crystal; symmetry; functional; result
tetragonal GaMg₂CuTe₄; I4̄2m; perturbation theory (r²SCAN); ion-clamped dielectric constant passed to AMSET 7.5
double perovskite YBa₂SbO₆; -; DFT-r2SCAN; "volumetric mass density 6.42 g/cm3; signed distance to the hull of all other phases (positive above) -109 meV per atom; atomisation energy per atom 5.71 eV atom⁻¹"